According to r2SCAN+rVV10, reconstructed clean C54-TiSi₂(001) after adsorption of 0.6 S per nm² (surface area of 1.57 nm² per cell) (remark: a rebuilt layer, which a real surface needn't reach; from a provisional projection) has a mean ICOHP of the intact Ti–Si back bonds before modification, for surface Ti bonded to 1 S of the added atoms of -1.97 eV and an ICOHP_avg,after of retained Ti–Si back bonds for surface Ti coordinated by 1 added S of -2.01 eV.